Computed values

HSE06 hybrid DFT run on C₂CaK₂O₆ (R3̄m) finished: magnetic moment = 0.00 μB/atom
r2SCAN+rVV10 run on GaGeLiS₄ (I4̄) finished: magnetic moment = 0.00 μB/atom
r2SCAN meta-GGA run on MgAg3 (Imma) finished: magnetic moment = 0.00 μB/atom
r2SCAN meta-GGA run on Ba₂Nb₄O₉Ta (P4/mmm) finished: magnetic moment = 0.00 μB/atom